GeC7 [P-43m, #215], -1% biaxial strain in the (001) plane / PBE / mean electron mass: 0.43 m_e
Al7P4As3 [R3m] / PBE / mean electron mass: 0.33 m_e
Hf3Si3N8 [Pm, #6] / PBE / mean electron mass: 0.62 m_e
InGa2Al2Sb5 [Cm, #8] / RPBE / mean electron mass: 0.03 m_e
Sc2GaAl2N5 [R-3m] / LDA / mean electron mass: 0.36 m_e
Sc2AlN3 [C2/m, #12], -3% uniaxial strain along [100] / PBE / mean electron mass: 0.27 m_e
Ba3B2As4 [P212121, #19] / PBEsol / mean electron mass: 0.70 m_e
GeTi2SnO6 [Fm-3m] / PBEsol (remark: doubtful) / mean electron mass: 0.61 m_e
GaAl5P3As3 [Cm, #8] / PBE (remark: doubtful) / mean electron mass: 0.34 m_e
CdTeMoO6 [P-421m] / GLLB-SC / mean electron mass: 1.84 m_e
Ba3CaH8 [Pm-3m, #221] / PBE / mean electron mass: 0.54 m_e
Bi2Sb4Se6Te3, nanosheet, -1.2% biaxial strain in its plane / PBE / mean electron mass: 0.10 m_e